Ge3N8Si2Sn in Pm, #6 by MACE-MPA-0+D3(BJ) (machine-learned potential) → formation energy -0.48 eV atom⁻¹